Relaxed structures from a DFT study of Bi on As's site at the As core of the Frank partial of vacancy type in GaAs (F-43m)

They can include metastable forms and reference structures, such as a clean host or a free molecule. Learned potentials proposed many of the starting structures, and made any amorphous part.

The defect in the dipole's cell (As307BiGa308), relaxed in r2SCAN:
616
Lattice="21.3215 -21.2769 -1.8854 20.0624 21.2769 1.9412 0 0 16.0337" pbc="T T T"
As 23.965 -11.872 0.05
Ga 26.283 -11.036 0.029
As 26.291 -8.579 0.033
Ga 28.539 -7.614 0.008
As 33.068 -7.457 0.033
Ga 7.844 -6.664 0.043
As 28.515 -5.206 0.023
Ga 24.013 -4.542 0.041
As 7.896 -4.204 0.036
Ga 30.558 -3.882 0.036
Ga 10.277 -3.738 0.011
As 35.278 -3.738 0.05
Ga 3.345 -2.952 0.027
As 24.111 -2.108 0.038
Ga 29.548 -1.699 0.035
Ga 26.373 -1.223 0.022
As 3.485 -0.467 0.034
As 37.704 -0.357 0.048
As 19.098 -18.344 0.09
Ga 21.483 -17.579 0.092
As 21.577 -15.116 0.071
Ga 23.933 -14.335 0.06
Ga 16.943 -14.101 0.076
As 17 -11.636 0.069
Ga 19.345 -10.948 0.064
Ga 12.43 -10.406 0.075
As 19.38 -8.499 0.061
As 12.447 -7.953 0.084
Ga 21.702 -7.753 0.052
Ga 14.815 -7.394 0.058
Ga 35.272 -6.264 0.052
As 21.713 -5.308 0.052
As 14.856 -4.962 0.056
Ga 17.201 -4.328 0.066
Ga 37.635 -2.853 0.054
As 17.26 -1.909 0.084
Ga 19.573 -1.172 0.067
Ga 12.947 -0.552 0.141
Ga 15.009 2.139 0.234
As 12.662 1.762 0.905
Ga 9.467 7.574 1.792
As 7.342 6.21 1.947
As 14.093 7.653 1.924
As 9.529 10.031 1.877
Ga 11.684 11.332 1.913
Ga 27.446 -14.274 2.043
As 27.467 -11.777 2.044
Ga 29.684 -10.621 2.017
As 29.76 -8.159 2.032
Ga 25.151 -7.764 2.04
Ga 31.893 -6.786 2.041
As 25.155 -5.314 2.041
Ga 27.414 -4.386 2.027
As 31.89 -4.276 2.041
As 4.493 -3.835 2.031
Ga 6.881 -3.169 2.026
Ga 34.054 -2.937 2.047
As 27.735 -1.955 2.03
Ga 23.006 -1.247 2.047
As 7.104 -0.639 2.041
As 34.063 -0.308 2.04
Ga 4.764 0.323 2.038
Ga 38.943 0.453 2.049
Ga 31.874 0.994 2.03
As 22.998 1.18 2.046
Ga 25.304 1.956 2.033
As 4.944 2.826 2.014
As 32.154 3.477 2.021
Ga 7.34 3.647 2.031
Ga 34.538 4.03 2.023
As 25.304 4.362 2.023
As 18.545 4.526 2.045
Ga 27.648 4.929 2.02
Ga 20.831 5.304 2.027
As 34.649 6.517 2.011
As 27.724 7.362 2.005
As 20.845 7.742 1.993
Ga 30.103 7.865 2.007
Ga 23.158 8.477 1.997
Ga 16.338 8.584 1.963
As 30.123 10.322 1.998
As 23.18 10.919 1.982
As 16.305 11.025 1.95
Ga 25.518 11.594 1.988
Ga 18.611 11.866 1.964
As 25.544 14.038 1.977
As 18.633 14.322 1.955
Ga 20.973 15.105 1.965
As 21.038 17.565 1.957
As 22.665 -18.406 2.104
Ga 17.931 -17.491 2.093
As 25.108 -15.142 2.069
As 18.058 -15.012 2.079
Ga 20.418 -14.277 2.077
As 20.477 -11.813 2.067
As 13.547 -11.338 2.069
Ga 22.812 -11.043 2.056
Ga 15.899 -10.717 2.073
As 22.842 -8.585 2.053
As 15.925 -8.267 2.074
As 8.959 -7.572 2.054
Ga 18.272 -7.623 2.067
Ga 11.319 -6.995 2.077
As 18.301 -5.186 2.071
As 11.347 -4.525 2.099
Ga 20.615 -4.453 2.06
Ga 13.75 -4.131 2.066
As 20.701 -2.017 2.062
As 13.775 -1.735 2.122
Ga 16.14 -1.083 2.103
As 16.285 1.312 2.111
Ga 18.546 2.097 2.069
Ga 14.003 5.259 2.125
As 11.575 4.745 2.531
As 12.773 1.51 3.407
As 10.847 6.881 3.662
Ga 12.895 8.276 3.906
As 12.889 10.709 3.924
As 15.146 14.247 3.944
As 17.498 17.597 3.948
As 19.959 20.877 3.946
Ga 26.269 -11.033 4.048
As 26.281 -8.575 4.048
Ga 28.514 -7.581 4.029
As 33.074 -7.471 4.043
As 28.501 -5.183 4.039
Ga 24.018 -4.544 4.048
Ga 30.557 -3.879 4.042
As 35.277 -3.739 4.049
Ga 3.343 -2.96 4.028
Ga 29.548 -1.697 4.017
Ga 26.376 -1.228 4.044
As 3.469 -0.475 4.011
Ga 1.139 0.398 4.001
As 30.536 0.501 4.038
Ga 35.354 0.513 4.035
As 26.404 1.152 4.046
Ga 15.068 2.114 4.045
As 8.548 2.624 4.037
As 35.612 3.045 4.031
Ga 3.732 3.657 3.999
As 28.736 4.12 4.044
As 21.92 4.454 4.039
Ga 31.123 4.48 4.038
Ga 24.225 5.194 4.044
Ga 17.438 5.349 4.047
As 31.21 6.938 4.017
Ga 33.574 7.48 4.018
As 24.272 7.623 4.002
As 17.439 7.781 3.988
Ga 26.611 8.276 3.988
Ga 19.736 8.587 3.998
As 26.64 10.709 3.986
As 19.746 11.035 3.976
Ga 29.014 11.247 4
Ga 15.128 11.77 3.953
Ga 22.072 11.796 3.983
As 22.114 14.253 3.973
Ga 24.466 14.967 3.982
Ga 17.463 15.128 3.956
Ga 19.865 18.399 3.956
As 19.097 -18.344 4.102
Ga 21.483 -17.581 4.107
As 21.574 -15.118 4.085
Ga 23.928 -14.338 4.076
Ga 16.941 -14.107 4.081
As 23.957 -11.874 4.064
As 17.001 -11.643 4.074
Ga 19.346 -10.95 4.071
Ga 12.44 -10.404 4.064
As 19.383 -8.501 4.069
As 12.457 -7.954 4.055
Ga 21.705 -7.755 4.059
Ga 14.82 -7.376 4.087
Ga 7.858 -6.635 4.055
Ga 35.273 -6.266 4.058
As 21.717 -5.31 4.061
As 14.85 -4.94 4.099
Ga 17.201 -4.331 4.081
As 7.899 -4.158 4.057
Ga 37.633 -2.852 4.062
As 24.114 -2.11 4.052
As 17.282 -1.913 4.087
Ga 19.588 -1.166 4.065
Ga 12.718 -0.779 4.143
As 37.702 -0.355 4.052
Ga 8.231 0.123 4.141
As 19.579 1.264 4.098
Ga 21.875 2.02 4.053
As 15.177 4.507 4.09
Ga 10.27 -3.646 4.179
Ga 11.027 3.098 4.251
As 10.352 -1.219 4.804
Ga 28.617 1.83 4.801
Ga 9.554 7.327 5.788
As 9.595 9.876 5.833
As 7.341 6.151 5.9
As 13.992 7.522 5.94
Ga 11.684 11.308 5.926
Ga 27.487 -14.308 6.047
As 27.484 -11.801 6.036
Ga 29.713 -10.667 5.958
As 29.773 -8.189 6.005
Ga 31.891 -6.785 6.039
Ga 27.413 -4.377 6.047
As 31.89 -4.272 6.047
As 4.466 -3.847 6.039
As 27.755 -1.949 6.045
As 34.123 -0.339 6.048
Ga 4.654 0.341 6.027
Ga 31.933 0.872 6.039
Ga 25.231 1.915 6.041
As 4.943 2.824 5.997
As 32.151 3.413 6.03
Ga 7.37 3.602 6.016
Ga 34.523 4.02 6.034
As 25.346 4.344 6.03
Ga 27.674 5.064 6.026
Ga 20.813 5.294 6.043
As 34.647 6.508 6.025
As 27.71 7.46 6.012
As 20.858 7.736 5.999
Ga 30.106 7.884 6.015
Ga 16.248 8.514 5.981
Ga 23.17 8.483 6.003
As 30.133 10.335 6.007
As 23.188 10.924 5.989
As 16.28 10.977 5.963
Ga 25.532 11.587 5.996
Ga 18.589 11.842 5.976
As 25.561 14.041 5.988
As 18.622 14.304 5.964
Ga 20.964 15.095 5.973
As 21.034 17.557 5.962
As 22.682 -18.405 6.113
Ga 17.927 -17.49 6.101
As 25.129 -15.146 6.074
As 18.055 -15.011 6.089
Ga 20.413 -14.275 6.085
As 20.474 -11.812 6.077
As 13.54 -11.324 6.079
Ga 22.808 -11.04 6.067
Ga 15.899 -10.733 6.079
As 22.84 -8.582 6.064
As 15.93 -8.289 6.078
Ga 25.148 -7.757 6.052
As 8.973 -7.57 6.059
Ga 18.273 -7.631 6.076
Ga 11.359 -7.094 6.076
As 25.155 -5.308 6.054
As 18.301 -5.197 6.08
As 11.414 -4.665 6.084
Ga 20.613 -4.461 6.067
Ga 13.75 -4.012 6.101
Ga 6.834 -3.165 6.061
Ga 34.069 -2.953 6.054
As 20.683 -2.027 6.073
As 13.864 -1.567 6.146
Ga 22.99 -1.258 6.057
Ga 16.216 -1.034 6.092
As 6.916 -0.634 6.078
Ga 38.945 0.452 6.06
As 22.955 1.168 6.054
As 16.074 1.368 6.147
Ga 18.404 2.11 6.085
As 18.513 4.536 6.072
Ga 13.898 5.073 6.075
As 12.106 3.431 6.387
As 10.383 -1.183 7.336
Ga 28.618 1.832 7.274
As 10.701 6.861 7.844
Ga 12.828 8.198 7.937
As 12.872 10.66 7.936
Ga 26.283 -11.035 8.043
As 26.29 -8.579 8.049
Ga 28.538 -7.614 8.024
As 33.068 -7.458 8.049
As 28.515 -5.206 8.04
As 7.915 -4.167 8.047
Ga 10.28 -3.616 7.982
Ga 3.346 -2.955 8.044
Ga 26.378 -1.222 8.04
Ga 8.324 0.208 7.956
Ga 1.145 0.399 8.03
As 30.535 0.501 8.038
As 26.407 1.157 8.036
As 8.579 2.824 8.044
As 35.611 3.042 8.038
Ga 3.761 3.654 8.003
As 28.736 4.126 8.013
As 21.927 4.452 8.041
Ga 31.124 4.481 8.019
Ga 24.23 5.194 8.016
As 31.21 6.939 8.018
Ga 33.571 7.49 8.024
As 24.271 7.624 8.013
As 17.447 7.779 7.982
Ga 26.61 8.276 8.033
Ga 19.741 8.584 7.992
As 26.638 10.709 8.012
As 19.748 11.031 7.981
Ga 29.011 11.25 8.009
Ga 15.108 11.754 7.958
Ga 22.072 11.793 7.99
As 15.139 14.24 7.952
As 22.109 14.248 7.98
Ga 24.458 14.96 7.986
Ga 17.458 15.125 7.964
As 17.498 17.597 7.955
Ga 19.869 18.401 7.964
As 19.974 20.879 7.957
As 19.097 -18.344 8.106
Ga 21.482 -17.579 8.107
As 21.576 -15.116 8.087
Ga 23.932 -14.335 8.074
Ga 16.943 -14.103 8.094
As 23.965 -11.872 8.065
As 17.001 -11.638 8.087
Ga 19.346 -10.95 8.082
Ga 12.431 -10.408 8.092
As 19.383 -8.501 8.08
As 12.451 -7.955 8.101
Ga 21.704 -7.754 8.07
Ga 14.818 -7.392 8.074
Ga 7.865 -6.637 8.059
Ga 35.271 -6.265 8.068
As 21.716 -5.31 8.071
As 14.854 -4.96 8.077
Ga 24.015 -4.543 8.059
Ga 17.2 -4.33 8.083
Ga 30.558 -3.883 8.053
As 35.277 -3.738 8.067
Ga 37.633 -2.854 8.072
As 24.118 -2.109 8.057
As 17.263 -1.912 8.104
Ga 29.549 -1.699 8.052
Ga 19.576 -1.172 8.084
Ga 12.709 -0.592 8.112
As 3.479 -0.47 8.05
As 37.699 -0.357 8.065
Ga 35.352 0.511 8.061
As 19.58 1.258 8.058
Ga 21.875 2.018 8.058
As 15.113 4.52 8.119
Ga 17.39 5.349 8.081
Ga 14.964 2.117 8.241
Ga 10.727 4.355 8.163
As 12.608 1.739 8.893
Ga 9.467 7.568 9.802
As 14.091 7.652 9.942
As 9.53 10.027 9.892
Ga 11.683 11.33 9.929
Ga 27.448 -14.279 10.045
Ga 29.683 -10.621 10.03
As 29.76 -8.159 10.048
Ga 27.415 -4.386 10.045
As 4.498 -3.834 10.046
Ga 6.887 -3.164 10.049
As 27.737 -1.956 10.049
As 7.139 -0.647 10.019
Ga 4.789 0.322 10.025
Ga 31.874 0.993 10.047
Ga 25.305 1.956 10.05
As 4.959 2.822 10.025
As 32.154 3.476 10.039
Ga 7.37 3.611 10.034
Ga 34.538 4.028 10.04
As 25.305 4.363 10.04
Ga 27.648 4.93 10.037
Ga 20.828 5.305 10.043
As 7.352 6.188 9.954
As 34.65 6.514 10.029
As 27.725 7.363 10.021
As 20.846 7.744 10.01
Ga 30.103 7.866 10.024
Ga 23.16 8.483 10.013
Ga 16.336 8.582 9.98
As 30.124 10.323 10.015
As 23.187 10.926 9.998
As 16.305 11.024 9.967
Ga 25.527 11.608 10.005
Ga 18.61 11.865 9.981
As 25.562 14.055 9.993
As 18.634 14.321 9.971
Ga 20.973 15.104 9.982
As 21.038 17.564 9.973
As 22.666 -18.406 10.115
Ga 17.931 -17.492 10.11
As 25.109 -15.144 10.08
As 18.059 -15.013 10.097
Ga 20.419 -14.277 10.094
As 20.478 -11.814 10.085
As 27.468 -11.78 10.054
As 13.548 -11.341 10.084
Ga 22.813 -11.044 10.073
Ga 15.899 -10.717 10.089
As 22.843 -8.586 10.071
As 15.926 -8.267 10.09
Ga 25.152 -7.765 10.057
As 8.959 -7.564 10.071
Ga 18.273 -7.624 10.083
Ga 11.313 -6.973 10.072
Ga 31.893 -6.786 10.058
As 25.156 -5.315 10.059
As 18.301 -5.188 10.088
As 11.332 -4.495 10.073
Ga 20.615 -4.454 10.076
As 31.89 -4.277 10.058
Ga 13.738 -4.116 10.081
Ga 34.053 -2.937 10.064
As 20.707 -2.018 10.074
As 13.73 -1.72 10.081
Ga 23.011 -1.247 10.062
Ga 16.103 -1.077 10.092
As 34.062 -0.308 10.058
Ga 38.939 0.454 10.065
As 22.999 1.18 10.062
As 16.267 1.316 10.115
Ga 18.532 2.095 10.081
As 18.541 4.525 10.062
Ga 13.995 5.259 10.147
As 11.569 4.745 10.557
As 12.76 1.51 11.408
As 10.846 6.883 11.678
Ga 12.895 8.277 11.924
As 12.889 10.709 11.941
Ga 28.514 -7.582 12.045
Ga 3.347 -2.959 12.043
Ga 29.547 -1.698 12.035
As 3.474 -0.475 12.001
Ga 1.142 0.398 12.005
As 35.613 3.045 12.049
Ga 3.734 3.655 12.007
As 31.21 6.938 12.033
Ga 33.574 7.478 12.035
As 24.273 7.625 12.018
As 17.439 7.781 12.004
Ga 26.612 8.279 12.004
Ga 19.736 8.587 12.015
As 26.641 10.712 12.003
As 19.747 11.035 11.992
Ga 29.015 11.253 12.016
Ga 15.128 11.77 11.969
Ga 22.073 11.798 12
As 15.145 14.247 11.96
As 22.117 14.254 11.988
Ga 24.47 14.97 11.999
Ga 17.463 15.128 11.972
As 17.498 17.596 11.964
Ga 19.865 18.399 11.973
As 19.954 20.876 11.959
As 19.099 -18.345 12.118
Ga 21.485 -17.583 12.122
As 21.575 -15.119 12.101
Ga 23.93 -14.339 12.089
Ga 16.941 -14.107 12.098
As 23.958 -11.875 12.079
As 17 -11.642 12.091
Ga 19.346 -10.95 12.089
Ga 26.271 -11.036 12.061
Ga 12.438 -10.398 12.072
As 26.282 -8.577 12.064
As 19.382 -8.501 12.086
As 12.453 -7.947 12.053
Ga 21.704 -7.755 12.076
As 33.073 -7.47 12.06
Ga 14.814 -7.37 12.099
Ga 7.853 -6.636 12.077
Ga 35.273 -6.266 12.074
As 21.717 -5.31 12.078
As 28.502 -5.184 12.056
As 14.841 -4.933 12.111
Ga 24.018 -4.544 12.066
Ga 17.194 -4.327 12.092
As 7.893 -4.163 12.079
Ga 30.557 -3.88 12.06
As 35.278 -3.739 12.066
Ga 37.634 -2.852 12.079
As 24.114 -2.111 12.07
As 17.276 -1.909 12.07
Ga 19.583 -1.165 12.067
Ga 26.376 -1.229 12.062
Ga 12.706 -0.784 12.116
As 37.702 -0.356 12.069
Ga 8.24 0.116 12.12
As 30.535 0.5 12.056
Ga 35.354 0.513 12.053
As 26.404 1.152 12.063
As 19.574 1.265 12.109
Ga 21.871 2.021 12.066
Ga 15.056 2.115 12.052
As 8.547 2.621 12.062
As 28.736 4.119 12.06
As 15.174 4.507 12.108
As 21.92 4.455 12.053
Ga 31.123 4.48 12.055
Ga 24.225 5.195 12.059
Ga 17.436 5.349 12.065
Ga 10.264 -3.652 12.162
Ga 11.027 3.093 12.275
As 10.342 -1.231 12.667
Ga 28.617 1.83 12.818
Ga 9.551 7.332 13.799
As 9.594 9.879 13.848
As 7.333 6.165 13.91
Ga 11.684 11.309 13.942
Ga 29.713 -10.666 13.975
As 29.773 -8.188 14.022
Ga 4.641 0.336 14.022
As 4.93 2.823 14.01
As 32.151 3.413 14.047
Ga 7.342 3.626 14.017
As 25.345 4.344 14.045
Ga 27.673 5.064 14.042
As 34.647 6.508 14.042
As 13.991 7.52 13.957
As 27.71 7.46 14.028
As 20.859 7.737 14.015
Ga 30.106 7.885 14.031
Ga 16.248 8.515 13.998
Ga 23.17 8.483 14.02
As 30.132 10.337 14.022
As 23.187 10.924 14.006
As 16.28 10.978 13.979
Ga 25.53 11.586 14.013
Ga 18.589 11.843 13.991
As 25.557 14.038 14.006
As 18.623 14.305 13.98
Ga 20.965 15.096 13.988
As 21.037 17.558 13.978
As 22.679 -18.406 14.13
Ga 17.929 -17.49 14.118
As 25.128 -15.144 14.091
As 18.056 -15.01 14.106
Ga 20.415 -14.276 14.102
Ga 27.482 -14.302 14.063
As 20.475 -11.813 14.094
As 27.483 -11.797 14.053
As 13.537 -11.318 14.092
Ga 22.809 -11.041 14.084
Ga 15.897 -10.73 14.094
As 22.84 -8.583 14.081
As 15.926 -8.286 14.091
Ga 25.148 -7.759 14.069
As 8.972 -7.575 14.076
Ga 18.269 -7.628 14.091
Ga 11.363 -7.099 14.08
Ga 31.891 -6.784 14.056
As 25.155 -5.31 14.071
As 18.297 -5.193 14.092
As 11.406 -4.676 14.086
Ga 20.61 -4.459 14.081
Ga 27.413 -4.377 14.064
As 31.89 -4.271 14.064
Ga 13.743 -4.014 14.119
As 4.468 -3.845 14.058
Ga 6.839 -3.161 14.087
Ga 34.069 -2.953 14.072
As 20.674 -2.025 14.083
As 27.753 -1.95 14.063
As 13.891 -1.568 14.125
Ga 22.983 -1.258 14.071
Ga 16.237 -1.037 14.084
As 6.901 -0.617 14.074
As 34.124 -0.339 14.065
Ga 38.951 0.451 14.075
Ga 31.934 0.873 14.057
As 22.952 1.169 14.068
Ga 25.229 1.915 14.057
Ga 18.403 2.111 14.098
Ga 34.524 4.02 14.051
As 18.518 4.537 14.086
Ga 13.896 5.07 14.094
Ga 20.816 5.295 14.058
As 16.075 1.367 14.156
As 12.107 3.422 14.415
Ga 28.617 1.832 15.29
Bi 10.4 -1.092 15.442
As 10.695 6.872 15.86
Ga 8.145 0.346 16.014
Ga 1.15 0.398 16.047
Ga 3.754 3.656 16.019
As 28.736 4.126 16.03
Ga 31.124 4.482 16.035
Ga 24.23 5.193 16.032
As 31.21 6.94 16.034
Ga 33.57 7.494 16.04
As 24.27 7.622 16.03
As 17.453 7.789 15.998
Ga 12.83 8.201 15.954
Ga 26.61 8.274 16.049
Ga 19.746 8.589 16.009
As 12.872 10.662 15.953
As 26.637 10.706 16.028
As 19.749 11.035 15.997
Ga 29.009 11.247 16.025
Ga 15.108 11.755 15.974
Ga 22.072 11.795 16.006
As 15.139 14.241 15.969
As 22.107 14.249 15.996
Ga 24.456 14.96 16.002
Ga 17.459 15.126 15.98
As 17.499 17.598 15.972
Ga 19.871 18.402 15.98
As 19.983 20.88 15.97
As 30.534 0.501 16.055
Ga 35.356 0.512 16.078
As 26.404 1.157 16.051
As 19.58 1.259 16.073
Ga 21.875 2.017 16.073
As 8.526 2.894 16.065
As 35.612 3.043 16.055
As 15.133 4.538 16.132
As 21.927 4.451 16.058
Ga 17.405 5.362 16.095
Ga 10.726 4.375 16.174
